Calculated properties

Within r2SCAN+rVV10, the etch step (*N)SnF3 + H2O(g) → *NH + SnF3(OH)(g) (H2O breaking the last Sn-N back bond; once the site has reacted with 2 HF; Sn in place of the reacting Si atom; the site also has a dative bond to *NH; the site also has a dative bond to *NH2) on β-phase Si3N4 (0001) surface functionalized with NH2 at 6.0 groups/nm² and NH at 6.0 groups/nm² (simulation cell of 1.50 nm²) is found to have a d(N–H) of the new bond in the product of 1.02 Å.

Within r2SCAN+rVV10, the etch step *NH + HF(g) → F (on 1 Ga) + *NH-H (HF splitting its H-F bond) on GaN(10-10), with one F on each top Ga and one H on each top N (0.99 nm² cell) is found to have a d(N–H) of the new bond in the product of 1.03 Å.